Simulation summary

Formula, Symmetry, System, Method, Ionization potential [eV]
TaMoO5, "C2/c, no. 15", (1 1 -2)-oriented surface, r2SCAN+U, 7.05
In4SbAs3, "Cmcm, no. 63", (1 1 0)-oriented surface, r2SCAN+rVV10, 5.08
Cu2MgHfO4, "P2/m, no. 10", (1 1 -1)-oriented surface, DFT-r2SCAN, 4.81
AcInO3, Pnma, (121) surface, DFT-r2SCAN, 5.78
LuMo(PO4)3, "P2_1/c, no. 14", (0 0 1)-oriented surface, DFT-r2SCAN, 7.70
chalcopyrite ZnSnAs2, I-42d, (110) surface, r2SCAN+rVV10, 5.08
Cs2K2PdTe2Cl2, Pbam, (110) surface, r2SCAN+rVV10, 2.75
NiPSe, "Pbcn, no. 60", "(1 0 0)-oriented surface, NSP calculation", DFT-r2SCAN, 5.40
KGdO2, "R-3m, no. 166", (10-14)-oriented surface, r2SCAN+rVV10, 3.77
Se2O5, P21/c, (100) surface, r2SCAN+rVV10, 8.53
GaAsO3, "C2/c, no. 15", (1 1 1)-oriented surface, r2SCAN+rVV10, 5.45
orthorhombic lanthanum lutetium oxide, -, (1 0 0)-oriented surface, DFT-r2SCAN, 5.46
CsNbTeO6, P312, (0001) surface, DFT-r2SCAN, 5.36
MgNbO3, "P-3c1, no. 165", (01-14)-oriented surface, DFT-r2SCAN, 3.49
famatinite InGa3As4, -, (1 0 2)-oriented surface, r2SCAN+rVV10, 5.16
Tl2HfO3, "Cmcm, no. 63", (1 1 0)-oriented surface, r2SCAN+rVV10, 5.56
Be3TeSe2, "P3m1, no. 156", (11-20)-oriented surface, r2SCAN+rVV10, 5.64
BaYAuTe3, "Cmcm, no. 63", (0 1 1)-oriented surface, r2SCAN+rVV10, 4.76
BiAlO3, Pmc21, (010) surface, DFT-r2SCAN, 5.48
RaSnAs2, I4/mcm, (110) surface, r2SCAN+rVV10, 2.10
Li6MgTe4, "P6_3mc, no. 186", (10-10)-oriented surface, DFT-r2SCAN, 4.77
Cr2VO5, "Cmcm, no. 63", (1 1 0)-oriented surface, DFT-r2SCAN, 4.75
K2ZnSe2, "Ibam, no. 72", (0 1 0)-oriented surface, DFT-r2SCAN, 3.97
NaBiTe2, C2/c, (110) surface, r2SCAN+rVV10, 4.86
GeNb4S4, I4/mcm, (110) surface, DFT-r2SCAN, 5.57
MgIn2SiP4, "I-42m, no. 121", (1 0 2)-oriented surface, r2SCAN+rVV10, 5.56
PbLa2O4, "R-3m, no. 166", (01-18)-oriented surface, DFT-r2SCAN, 4.63
rock-salt calcium telluride, "Fm-3m, no. 225", (1 0 0)-oriented surface, r2SCAN+rVV10, 4.87
HgAsO3I, "P-1, no. 2", (0 0 1)-oriented surface, r2SCAN+rVV10, 6.85
SiSe, Cmcm, (010) surface, r2SCAN+rVV10, 4.96
Mg4Ga6Se13, I-43m, (100) surface, r2SCAN+rVV10, 5.86
SrPbS2, "P4/mmm, no. 123", (1 1 0)-oriented surface, r2SCAN+rVV10, 4.22